Calculated properties

crystal & theory & result \\
\hline
Pb on N's site in free-standing monolayer h-BN & dielectric-dependent range-separated hybrid r²SCAN & most stable charge with Fermi level in mid gap 0.00 e; highest stable charge 1 e; lowest stable charge -1 e \\
an adatom of Cl on free-standing monolayer MoS2 (2H) under 2% biaxial compression & r²SCAN+rVV10 & most stable charge with Fermi level in mid gap 0.00 e \\
Te on Se's site in free-standing monolayer MoSSe (Janus 2H) & rev-vdW-DF2 & most stable charge with Fermi level in mid gap 0.00 e \\
an adatom of Cl on free-standing monolayer GeSe (puckered) & rev-vdW-DF2 & most stable charge with Fermi level in mid gap -1 e \\
an adatom of Al on free-standing monolayer SnSe (puckered) & dielectric-dependent range-separated hybrid r²SCAN & most stable charge with Fermi level in mid gap 1 e; highest stable charge 2 e; lowest stable charge -1 e \\
an adatom of Pt on free-standing monolayer 1T-ZrS2 & r²SCAN+rVV10 & most stable charge with Fermi level in mid gap 0.00 e \\
W on Se's site in free-standing monolayer 2H-MoSe2 & r²SCAN+rVV10 & most stable charge with Fermi level in mid gap 0.00 e \\
single-atom Ni adsorbate on free-standing puckered GeS monolayer & dielectric-dependent range-separated hybrid r²SCAN & most stable charge with Fermi level in mid gap 0.00 e; highest stable charge 1 e; lowest stable charge -2 e \\